1. α-cristobalite SiO2(101) with 4.9 single silanols per nm², band of the bend of CH bonded to two C and Zr (mixed with the rock of CH3 bonded to N; the 3rd highest in wavenumber of 6 such; 2 modes per cell) at the reacting site after the step O-SiMe3* + ZrCp(NMe2)3 → O-Zr(C5H5)(NMe2)2* + SiMe3(NMe2) (earlier: SiMe3(NMe2) binds at O-H and loses NMe2 as HNMe2), 1.6 nm² cell: r2SCAN+rVV10 (remark: such values missed their lab check in r2SCAN+rVV10; the product may have lower forms) harmonic wavenumber of the band's lowest mode 1087 cm-1, harmonic wavenumber of the band's highest mode 1094 cm-1
2. OH-terminated amorphous InGaZnO4 (6.9 OH nm⁻²), band of the antisymmetric C-H stretch of CH3 bonded to C (4 modes per cell) at the reacting site before the step O-SiH2(NEt2)* + H2O → O-SiH2(OH)* + HNEt2 (earlier: SiH2(NEt2)2 binds at O-H and loses NEt2 as HNEt2), in-plane cell area of 1.2 nm²: r2SCAN+rVV10 (remark: such values missed their lab check in r2SCAN+rVV10; one small patch, and a learned potential made the glass) harmonic wavenumber of the band's lowest mode 3089 cm-1, harmonic wavenumber of the band's highest mode 3111 cm-1
3. O/Ir(111) at θ = 1/4 ML, fcc hollow sites, (2×2), band of the skeletal bend at CH bonded to two C and Ir (the 4th highest in wavenumber of 4 such; 2 modes per cell) at the reacting site after the step RuCp2 → Ru(C5H5)* + C5H5*, in-plane cell area of 1.0 nm²: r2SCAN+rVV10 (remark: such values missed their lab check in r2SCAN+rVV10; the product may have lower forms) harmonic wavenumber of the band's lowest mode 403 cm-1, harmonic wavenumber of the band's highest mode 415 cm-1